First-principles data

rhombohedral Nb₂CN [R-3m], (10-10) face, 4.5 Å thick film / PBE / mean density of states in a window of roughly ±0.2 eV centred on EF: 0.639 states/eV per atom
Zr2Ti2CrN5 [Immm], (010) surface, 6.5 Å film / r2SCAN / mean density of states in a window of roughly ±0.2 eV centred on EF: 0.329 states/eV per atom / spin polarization around the Fermi energy: 2.78 % / highest spin magnetic moment among all atomic sites: 3.167 Bohr magnetons
rhombohedral Cu₂PBr [R3m], (11-20) face, 7.3 Å thick film / PBE (remark: doubtful: the cells may differ in a second way, such as a distortion that only some of them made, so their differences needn't come from the stated change) / mean density of states in a window of roughly ±0.2 eV centred on EF: 0.146 states/eV per atom
tetragonal Mo₃MnAl₂ [P4mm], (110) face, 8.7 Å thick film / PBE (remark: doubtful) / mean density of states in a window of roughly ±0.2 eV centred on EF: 0.703 states/eV per atom
TiNbN2 [I41/amd] / LDA / mean density of states in a window of roughly ±0.2 eV centred on EF: 0.454 states/eV per atom
orthorhombic HfTi₃N₂ [Amm2], (010) face, 13.9 Å thick film / rev-vdW-DF2 / mean density of states in a window of roughly ±0.2 eV centred on EF: 0.693 states/eV per atom
monoclinic WMoSi₄ [C2/m], (100) face, 4.0 Å thick film / PBE / mean density of states in a window of roughly ±0.2 eV centred on EF: 0.757 states/eV per atom
Sc2In [P63/mmc], (11-20) surface, 5.1 Å film / PBE / mean density of states in a window of roughly ±0.2 eV centred on EF: 1.926 states/eV per atom
tetragonal PbSi₄Ge₅ [I-4m2], (100) face, 6.1 Å thick film / PBE (remark: doubtful: the cells may differ in a second way, such as a distortion that only some of them made, so their differences needn't come from the stated change) / mean density of states in a window of roughly ±0.2 eV centred on EF: 0.278 states/eV per atom
monoclinic VSnSe₄ [C2/m], 2D sheet, 1-layer-thick film / LDA / mean density of states in a window of roughly ±0.2 eV centred on EF: 0.447 states/eV per atom / highest spin magnetic moment among all atomic sites: 0.036 Bohr magnetons
TaVP2 [Imm2], (010) surface, 8.2 Å film / PBE / mean density of states in a window of roughly ±0.2 eV centred on EF: 0.682 states/eV per atom
WAsBr [Pm], sheet, 2 layers / rev-vdW-DF2 / mean density of states in a window of roughly ±0.2 eV centred on EF: 0.455 states/eV per atom
hexagonal AgCd [P-6m2], (11-20) face, 10.5 Å thick film / PBEsol (remark: doubtful) / mean density of states in a window of roughly ±0.2 eV centred on EF: 0.341 states/eV per atom
B2 LiAg, (110) face, 6.7 Å thick film / r2SCAN / mean density of states in a window of roughly ±0.2 eV centred on EF: 0.276 states/eV per atom
orthorhombic PtSi [Pnma] / PBE / mean density of states in a window of roughly ±0.2 eV centred on EF: 0.226 states/eV per atom
monoclinic HfVS₄ [P2/m], 2D sheet, 1-layer-thick film / PBE / mean density of states in a window of roughly ±0.2 eV centred on EF: 0.466 states/eV per atom / spin polarization around the Fermi energy: 92.45 % / highest spin magnetic moment among all atomic sites: 1.152 Bohr magnetons